Computed values

formula & system & functional & remark & result \\
\hline
an N vacancy near the interface of SiO2 on the polar faces of GaN & 1.3 Å into the GaN from interface 1, the Ga face, (0001), of GaN against SiO2, at a site bonded to 4 Ga, Fermi level at the VBM of GaN, against N2 molecules & HSE06 & one site in one model; not checked against measurements & defect formation energy in charge state -2 10.35 eV; defect formation energy in charge state -3 14.57 eV \\
Mo(N(CH3)2)2 adsorbed on Mo(321) & - & rev-vdW-DF2 & this method missed its lab check & formation energy (reference phases: Mo(s), CH4(g), NH3(g), H2(g)) 1.36 eV \\
Sc(CH3C(O)CHC(CH2)O) adsorbed on Al/Sc-terminated Al3Sc(111) & - & optB88-vdW//rev-vdW-DF2 & the same calculation in rev-vdW-DF2 missed its lab check & formation energy (reference phases: Sc(s), CH4(g), H2O(g), H2(g)) 2.13 eV \\
CHCHC(O)CHCCHC/Ru(0001) & - & rev-vdW-DF2 & this method missed its lab check & energy of formation from CH4(g), H2O(g) and H2(g) 6.24 eV \\
SiOC(CH3)(CHC(CH3)(O)) adsorbed on the Rh(111) surface & - & rev-vdW-DF2 & this method missed its lab check & E_form using CH4, H2O, SiH4 and H2 gases as references 2.34 eV \\
H_i near the amorphous SiO2/amorphous InGaZnO4 interface, model 2 & on the a-InGaZnO4 side, 0.1 Å from interface 1, bonds: 1 O at charge +1, 1 In and 1 Zn at charge -1, Fermi level at the valence band maximum of a-InGaZnO4, chemical potential from H2 molecules & HSE06 & one site in one model; not checked against measurements & defect formation energy in charge state +1 -3.23 eV; defect formation energy in charge state -1 3.29 eV \\
NCO/Cu(111) & - & r2SCAN+rVV10//rev-vdW-DF2 & the same calculation in rev-vdW-DF2 missed its lab check & E_form using NH3, CH4, H2O and H2 gases as references 2.31 eV \\
Co(CO) on Al/Co-terminated CoAl(110) & - & RPBE//rev-vdW-DF2 & the same calculation in rev-vdW-DF2 missed its lab check & formation energy (reference phases: Co(s), CH4(g), H2O(g), H2(g)) 2.11 eV \\
adsorbed cyclo[C(CH2CH3)CH2CH2CHCH] on the Ni-terminated δ-Ni2Si(100) surface (axes b < a < c) & - & RPBE//rev-vdW-DF2 & the same calculation in rev-vdW-DF2 missed its lab check & E_form using CH4 gas and H2 gas as references 7.20 eV \\
nitrogen substituting for oxygen in amorphous indium gallium zinc oxide (In:Ga:Zn = 1:2:1) & O site originally coordinated by two Ga (1.95, 1.98 Å), Zn (2.03 Å) and In (2.16 Å), EF at the CBM, referenced to ½N2 and ½O2 & HISS & a learned potential made the glass; not checked against measurements, and a related check on crystals missed; one site in one model & formation energy in charge state +1 5.95 eV; formation energy in charge state -1 3.07 eV \\
COH adsorbed on C54-TiSi2(111) with Si termination & - & optB88-vdW//rev-vdW-DF2 & the same calculation in rev-vdW-DF2 missed its lab check & energy of formation from CH4(g), H2O(g) and H2(g) 2.25 eV \\
N on O's site in amorphous In-Ga oxide (In:Ga = 3:1) & at an O site originally bonded to Ga at 1.97 Å, In at 2.12 Å, In at 2.19 Å, In at 2.32 Å, Fermi level at the conduction band minimum, against ½N2 and ½O2 & r²SCAN & a learned potential made the glass; not checked against measurements, and a related check on crystals missed; one site in one model & formation energy in charge state +1 5.17 eV; formation energy in charge state -1 4.91 eV \\
IrO(Me-amd) adsorbed on Ir(111) & Me-amd: N,N'-dimethylacetamidinate & optB88-vdW//rev-vdW-DF2 & the same calculation in rev-vdW-DF2 missed its lab check & formation energy relative to Ir(s), CH4(g), NH3(g), H2O(g) and H2(g) 4.18 eV \\
SiClOC(CH3)(CHC(CH3)(O)) adsorbed on Si-terminated NiSi2(111) & - & RPBE//rev-vdW-DF2 & the same calculation in rev-vdW-DF2 missed its lab check & E_form relative to CH4, H2O, SiH4, HCl and H2 gases 5.07 eV \\
Cl on O's site in amorphous InGaZnO4 & at an O site originally bonded to Ga at 1.82 Å, Zn at 2.01 Å, In at 2.11 Å, Fermi level at the conduction band minimum, against ½Cl2 and ½O2 & DD-PBE0 & a learned potential made the glass; not checked against measurements; one site in one model; the ion has left its site, so it's more like an interstitial near a neutral vacancy & formation energy in charge state -1 2.51 eV \\
CH3C(CH2)O adsorbed on N/Ti-terminated TiN(100) & - & rev-vdW-DF2 & this method missed its lab check & energy of formation from CH4(g), H2O(g) and H2(g) 1.72 eV \\
atomic H adsorbed on Al/Ni-terminated NiAl(110) precovered with 2.4 (Cp) per nm² & 1.64 nm² cell & rev-vdW-DF2 & this method missed its lab check on clean surfaces; the search may have missed a lower arrangement of the layer & energy of formation from H2(g) -0.29 eV \\
Mo(CO)4 on Si-terminated Mo3Si(110) & - & optB88-vdW//rev-vdW-DF2 & the same calculation in rev-vdW-DF2 missed its lab check; some starts fell apart, so it may be short-lived & formation energy (reference phases: Mo(s), CH4(g), H2O(g), H2(g)) 5.34 eV \\
molecular N2 trapped interstitially in an amorphous In/Ga/Zn oxide, In:Ga:Zn = 5:1:3 & adjacent to a void, where the 0 charge state is an intact N2 molecule with one N coordinated to no cation and the other to Zn at 2.40 Å, EF at the conduction band edge, with respect to gaseous N2 & HISS & a learned potential made the glass; not checked against measurements; without dispersion; one site in one model & formation energy in charge state 0 1.77 eV \\
CH3CH2CH2CH2 on Si-terminated NbSi2(10-12) & - & optB88-vdW//rev-vdW-DF2 & the same calculation in rev-vdW-DF2 missed its lab check & E_form using CH4 gas and H2 gas as references 1.65 eV \\
atomic C adsorbed on Al-terminated θ-CuAl2(001) & - & optB88-vdW//rev-vdW-DF2 & the same calculation in rev-vdW-DF2 missed its lab check & E_form using CH4 gas and H2 gas as references 1.83 eV \\
Hf(HN(CH3)2)N adsorbed on Hf/N-terminated HfN(100) & - & RPBE//rev-vdW-DF2 & the same calculation in rev-vdW-DF2 missed its lab check; the program warned about an electronic state & formation energy (reference phases: Hf(s), CH4(g), NH3(g), H2(g)) 2.14 eV \\
Rh(CH3CH(CH2)CH3)Cl2 adsorbed on Al/Rh-terminated RhAl(110) & - & r2SCAN+rVV10//rev-vdW-DF2 & the same calculation in rev-vdW-DF2 missed its lab check & formation energy (reference phases: Rh(s), CH4(g), HCl(g), H2(g)) 0.84 eV \\
interstitial hydrogen close to the interface of m-HfO2(001) with amorphous SiO2 & 5.6 Å into the monoclinic HfO2 from interface 2, bonded to 1 O at charge +1, bonded to 3 Hf at charge -1, Fermi level at the VBM of monoclinic HfO2, against H2 molecules & HISS & one site in one model; not checked against measurements & defect formation energy in charge state +1 -3.28 eV \\
CH3CH(CH)NC(CH3)O adsorbed on Co(0001) & - & RPBE//rev-vdW-DF2 & the same calculation in rev-vdW-DF2 missed its lab check & E_form using CH4, NH3, H2O and H2 gases as references 6.70 eV \\
AlClF on Al-terminated Al3Ta(110) & - & RPBE//rev-vdW-DF2 & the same calculation in rev-vdW-DF2 missed its lab check & formation energy (reference phases: Al(s), HCl(g), HF(g), H2(g)) -2.90 eV \\
F interstitial in amorphous In-Ga-Zn-O (In:Ga:Zn = 1:1:2) & mean across sites, EF at CBM, reservoir ½F2 & HSE06 (relaxed in HSE06) & a learned potential made the glass; not checked against measurements & formation energy in charge state -1 -3.19 eV \\
cyclo[CCHCHCHCH] adsorbed on Mo/Si-terminated tetragonal MoSi2(110) & - & r2SCAN+rVV10//rev-vdW-DF2 & the same calculation in rev-vdW-DF2 missed its lab check & E_form using CH4 gas and H2 gas as references 5.79 eV \\
nitrogen substituting for oxygen in amorphous indium gallium zinc oxide (In:Ga:Zn = 2:3:1) & host O site with Ga/Zn/In/In neighbours originally at 1.86/2.05/2.10/2.30 Å, EF at CB minimum, w.r.t. ½N2 and ½O2 & DD-PBE0 & a learned potential made the glass; not checked against measurements, and a related check on crystals missed; a single hole may be bound too weakly; one site in one model & formation energy in charge state 0 5.08 eV \\
CH3CH(CH3)NCHCHNC(CH3)CH3 on Ni/Si-terminated NiSi(111) & - & r2SCAN+rVV10//rev-vdW-DF2 & the same calculation in rev-vdW-DF2 missed its lab check; the surface itself rearranges & energy of formation from CH4(g), NH3(g) and H2(g) 6.27 eV \\
BHN(CH3)2 adsorbed on W(110) & - & r2SCAN+rVV10//rev-vdW-DF2 & the same calculation in rev-vdW-DF2 missed its lab check & E_form using BH3, NH3, CH4 and H2 gases as references -1.87 eV \\
nitrogen substituting for oxygen in amorphous indium zinc oxide with In:Zn = 2:1 & O site with O–In bonds of 2.04, 2.05 and 2.11 Å before defect formation, εF at the CBM, μ = ½E(N2) and ½E(O2) & DD-PBE0 & a learned potential made the glass; not checked against measurements, and a related check on crystals missed; one site in one model; includes a lasting rearrangement of the glass & formation energy in charge state +1 5.73 eV \\